## TlH3Cl6 (R3m)
r2SCAN+rVV10 results
electron density of states mass: 7.2 m_e
effective density of conduction states at 300 K: 4.9e+20 per cm³
hole mass: 5.1 m_e
hole density of states mass: 8.3 m_e
effective density of valence states at 300 K: 6e+20 per cm³
distance to the next valence band: 0.00 eV

## TiNi6Ga (P4/mmm)
r2SCAN results
nearest neighbours (Ni–Ga): 2.50 Å
nearest neighbours (Ni–Ni): 2.50 Å
nearest neighbours (Ti–Ni): 2.52 Å

## CaPd2Si2 (I4/mmm)
r2SCAN results
field gradient Vzz (Ca): -0.34 ×10²¹ V/m²
field gradient's asymmetry (Ca): 0.00
quadrupole coupling size (Ca): 0.334 MHz
highest NQR line (Ca): 0.072 MHz
field gradient Vzz (Si): 0.64 ×10²¹ V/m²
field gradient's asymmetry (Si): 0.00

## PaCl4 (I4_1/amd)
r2SCAN+rVV10 results
bulk over shear modulus: 1.90
longitudinal sound speed: 3.84 km/s
transverse sound speed: 2.13 km/s
mean sound speed: 2.38 km/s
Debye temperature: 238 K
minimum lattice thermal conductivity: 0.51 W/(m K)